Simulation summary

According to r2SCAN+rVV10, RhPdAuIn2 (space group Pmc21) has a D_calc of 12.49 g/cc, a formation energy with respect to competing phases of 38 meV/atom, an E_coh per atom of 4.30 eV/atom and a total density of states (TDOS) at E_F of 0.40 per eV per atom.
Experiment gives CSi (cubic, F-43m) a smallest direct gap of 6.0 eV (300 K). Experiment gives CSi (phase not stated) a density of 3.217 g/cm³ (298 K). At the HSE06+D3 level, CSi (space group P63mc) shows a calculated direct band gap of 4.59 eV, a D_calc of 3.31 g/cc and a formation energy with respect to competing phases of -351 meV/atom.
At the r2SCAN+rVV10 level, AgAuSe2 (space group C2/m) shows a D_calc of 8.61 g/cc, a formation energy with respect to competing phases of -5 meV/atom, an E_coh per atom of 3.18 eV/atom and a total density of states (TDOS) at E_F of 0.14 per eV per atom.
At the r2SCAN+rVV10 level, O23P6Sb2Te (space group R-3) shows a formation energy per atom of -1.91 eV/atom.
According to DFT (r2SCAN), CCuY (space group P42/mmc) (non-spin-polarized) has a formation energy per atom of -0.27 eV/atom.
At the DFT (r2SCAN) level, Fe3NiZr2 (space group P63/mmc) (remark: the magnetic order is undecided) shows a largest atomic magnetic moment of 2.50 μ_B, a J_s of 0.00 T, an absolute value of the spin polarization at E_F of 0.00 % and an energy of the lowest non-ferromagnetic order relative to the ferromagnetic state of -1 meV per magnetic atom.
According to DFT (r2SCAN), Ir5Nb3 (space group P4/mmm) has a magnetic moment of 0.00 μ_B/atom.
According to DFT (r2SCAN), interstitial He in BaLa2Si28N40 (space group P1) has a binding energy of an extra helium atom to the host lattice of 0.00 eV, a volume change on inserting one He atom of 0.0 Å3 and a total magnetic moment of the cell with one extra He atom relative to the pristine cell of 0.00 μ_B.
At the r2SCAN+U level, ZnMo2O4 (space group C2/c) shows a weighted surface energy of the Wulff shape of 1.19 J/m2, a Wulff area fraction of the main facet family of 43 %, an equilibrium crystal shape (ECS) flatness of 1.51, an equilibrium crystal shape (ECS) elongation of 1.05, a degree of sphericity of the equilibrium crystal habit of 0.86 and a formation energy E_f of 5 nm NPs of -1.665 eV/atom.
At the DFT (r2SCAN) level, NaO8Sr6 (space group P21/c) shows a calculated direct band gap of 0.44 eV.
According to DFT (r2SCAN), the Al4Ba6IrO15Sc(101) surface (space group Pc) (remark: perhaps lowered by a distortion) has a surface energy γ of 1.17 J/m2.
At the DFT (r2SCAN) level, HfO6Ti2 (space group I41/amd) (remark: no self-trapped carrier was found) shows an E_ST (electron) of 0.00 eV.